DFT results

Formula, Symmetry, System, Theory, Remark, Result
Rh(acac)(CO)2 adsorbed on Rh(211) precovered with 5.6 Al per nm², -, "1.78 nm² cell, acac: acetylacetonate", r2SCAN+rVV10//rev-vdW-DF2, the same calculation in rev-vdW-DF2 missed its lab check on clean surfaces; it may split as it lands; the slab's lower magnetic state isn't used, ΔE_ads (negative for stable adsorption) -6.14 eV
(2×1)-reconstructed Si(100) surface with each dimer atom capped by a single H, -, "band of the symmetric C-H stretch of CH3 bonded to N (2 modes per cell) at the reacting site after the step Si-H* + Mo(NtBu)2(NMe2)2 → Si-Mo(NtBu)2(NMe2)* + HNMe2, 1.2 nm² cell", r2SCAN+rVV10, the product may have lower forms, harmonic band position averaged over modes with intensities as weights 2955 cm^-1; Morse-corrected vibrational frequency 2823 cm^-1; ν̃_harm with H replaced by ²H 2124 cm^-1
gas-phase oxidative addition Rh(EtCp) + H2S → RhH(EtCp)(SH), -, -, PBE0-D3(BJ)//ωB97X-D3(BJ), the same calculation in ωB97M-V missed its lab check on activation energies, enthalpy of the transition state at 298 K relative to the separated reactants for step 1 of 2 on the triplet pathway -100.6 kJ mol⁻¹
SiH3N(CH3)2 adsorbed on Si-terminated NiSi2(111) precovered with 7.8 CO per nm², -, 1.15 nm² cell, rev-vdW-DF2, the surface itself rearranges; an adsorbed state may be short-lived; the layer has a lower arrangement that the search missed; the layer is metastable, nearest-neighbour H_ads–Si_surf distance 1.80 Å; internal C-N bond length of the adsorbate 1.46 Å; internal N-Si bond length of the adsorbate 1.71 Å; largest Si-H bond length inside the adsorbate 1.63 Å
α-cristobalite SiO2 (101) with silanol number αOH = 4.9 nm⁻² (single silanols), -, "C atom (in a molecule with no bond to the surface; bonded to 3 H and C; one of 6 alike) of intact adsorbed W(NtBu)2(NMe2)2, coverage 0.61 per nm²", r2SCAN+rVV10, -, length of the C–H bond 1.09 Å; C–C bond length 1.53 Å; z coordinate relative to the highest non-hydrogen atom of the slab without adsorbate 3.3 Å
"bare CoSi2(111), ending in a Si-Co-Si trilayer", -, "ordered monolayer of the amine C4H11N (R-NH2 → RNH2*, R = butyl)", optB88-vdW on rev-vdW-DF2 geometries, "not checked against measurements; a small difference, which magnifies errors; at one density or more, not every molecule is bonded to the surface", "reaction energy ΔEr per molecule inserted into the monolayer (from 3.28 to 4.10 molecules/nm², negative if downhill) -0.7 eV; reaction energy ΔEr per molecule inserted into the monolayer (from 4.10 to 5.47 molecules/nm², negative if downhill) -0.3 eV"
individual Ta adatom on W(110) at +3% (tensile) in-plane biaxial strain, -, -, PBEsol, not checked against measurements, adatom migration barrier for hopping in the most favorable direction 0.815 eV
Nb, Im-3m, Ir on Nb's site, optB86b-vdW on r2SCAN geometries, not checked against measurements, Ir defect formation energy (reference: elemental bulk Ir) -1.80 eV
gas-phase reaction CpTa(CO)₄ + PH3 → Ta(PH2)(CO)4 + cyclopentadiene, -, -, ωB97X-D3(BJ), -, molar activation entropy from infinitely separated reactants along the singlet reaction path at 1 bar and 298 K -151.5 J/(mol K); ZPE(TS) − ΣZPE(isolated reactants) for the singlet path -3.9 kJ mol⁻¹
baddeleyite-type HfO2, -, "Sr_Hf–Zr_Hf complex, charge -1, spin 1/2, about C1 symmetry, nucleus: O with 2 Hf at 2.03 to 2.10 Å, 1 O at 2.09 Å and 1 Sr at 2.37 Å, with the most spin", r2SCAN on HSE06 geometries, -, electric quadrupole interaction constant eQV_zz/h of O-17 -8.48 MHz; Voronoi atomic spin population ρ 0.534 electrons
baddeleyite (ZrO2), -, "Ge_Zr–Ta_Zr complex, charge 0, spin 1/2, about C1 symmetry, nucleus: Ta with 7 O at 1.96 to 2.25 Å, part of the defect, 3.89 Å from the atom with the most spin", r2SCAN on HSE06 geometries, transition-metal guests' couplings missed their lab check; this charge is never the stable one; the isotropic part lacks core polarization; in a test radical the isotropic part was over 25% off the all-electron value, axial component b of the ¹⁸¹Ta hyperfine tensor (A∥ = A_iso + 2b) 0.75 MHz
"near-interface Ge dangling bond (three O neighbours) with an extra H, GeO2 on Ge(111)", -, 5.9 Å into the amorphous GeO2 from interface 2, HSE06, one site in one model, "net spin moment, q = 0 0.00 μ_B"